Computed values

aqueous cleavage of the Si-P bond of SiH2(OH)-PH2 (a cluster model of phosphorus-doped silicon) by acid hydrolysis with H3O⁺, direct reaction in 1 M etchant without forming an adduct, 3 extra explicit solvent waters / ωB97M-V/C-PCM//B3LYP-D4 (remark: this method missed its lab check; probably too high, as the hydronium must stay beside the bond) / maximum Gibbs energy rise from the reactants or any minimum to a later transition state at 25 °C: 73.6 kJ mol⁻¹ / log10 k (Eyring, per bond, k in s⁻¹, 25 °C, 1 M etchant): -0.1
corundum (aluminum(III) oxide), Mg-La pair (Mg_Al–La_Al), charge 0, spin 1/2, about C1 symmetry, nucleus: Al with 6 O at 1.85 to 1.97 Å, 1.86 Å from the atom with the most spin / DD-PBE0 on HSE06 geometries (remark: the isotropic part lacks core polarization) / ²⁷Al isotropic hyperfine coupling constant: -12.4 MHz / b(²⁷Al) = (A∥ − A_iso)/2: 0.72 MHz
aqueous cleavage of the Ge-Ge bond of Ge(GeH₃)₃-GeH₃ (a cluster model of germanium) by acid hydrolysis with H₃O⁺, explicit solvation +3 H2O, 1 M etchant, an alternative to the best path found, dissociative / ωB97M-V/SMD//B3LYP-D4 (remark: this method missed its lab check; rough, as a constrained structure stands in for a saddle; ωB97M-V's barriers for Ge and SiGe are far above those from measured etch rates) / maximum Gibbs energy rise from the reactants or any minimum to a later transition state at 25 °C: 193.6 kJ mol⁻¹
wurtzite AlN (space group P63mc), Ge on Al's site next to Si on Al's site, charge +1, spin 1/2, about Cs symmetry, nucleus: Ge with 4 N at 1.93 to 2.24 Å, part of the defect and with the most spin / HSE06 (remark: this charge is never the stable one; the isotropic part lacks core polarization) / ⁷³Ge A-tensor principal component with the smallest absolute value: -708 MHz / principal HFCC A(⁷³Ge), intermediate in magnitude: -711 MHz / ⁷³Ge principal hyperfine coupling constant (largest in magnitude): -737 MHz
intermediate 1 in the scission of the Si-N bond of SiCN (cluster model SiF₃-N(CH₃)₂) by H₃PO₄ in an aqueous medium, 3 further explicit waters, etchant at 1 mol/L, associative path; at this point: adduct / ωB97M-V/SMD//B3LYP-D4 / Si–N(leaving group) Wiberg bond index: 0.46 / q_IAO(central Si): 2.01 e / partial charge on the leaving nitrogen from intrinsic atomic orbital analysis: -0.49 e / Wiberg bond index of the newly formed Si–O bond: 0.65
CoSi₂ (cobalt disilicide) (space group Fm3̄m, No. 225), Pd diffusing interstitially / r2SCAN (remark: a structure wasn't relaxed in its final electronic state) / net Bader charge of the Pd atom in the transition state: -1.07 e / μ(Pd) at the transition state: 0 Bohr magnetons / saddle-point relaxation volume: 20.0 Å³ / nearest palladium-silicon distance at the transition state: 2.29 angstrom / nearest palladium-cobalt distance at the transition state: 2.71 angstrom
reaction Zr(CH3)2Cp2(g) + 37/6 SiH2Cl2(g) → ZrSi2(s) + CpH(g) + 25/6 SiCl2(g) + 7/2 C2H4(g) + 13/6 H2(g) + 4 HCl(g) / optB88-vdW//rev-vdW-DF2 (remark: this method missed its lab check, putting depositions too far uphill) / electronic reaction energy ΔEr: 10.34 eV / ΔrG at 200 °C, pi = 1 bar for every gas: 4.90 eV / ΔrG at 300 °C, pi = 1 bar for every gas: 3.82 eV / ΔrG at 400 °C, pi = 1 bar for every gas: 2.74 eV
fluorinated monoclinic HfO2(-111), with 18.3 F per nm², surface F atom (bonded to Hf; 0.5 Å below the adsorbate-free surface's top heavy atom; one of 2 alike) beside intact adsorbed CoCp(CO)2, coverage 0.76 per nm² / HSE06 ΔSCF on r2SCAN+rVV10 geometries (remark: its lab check passed, but had no case like this; the surface is metastable, as it has a lower form; a bond of the surface opens; less sure, as electrons probably drifted into a level that the hole pulls down) / F 1s core ionization energy (relative to the vacuum level of the surface with no adsorbate, calibrated using one experimental peak): 691.14 eV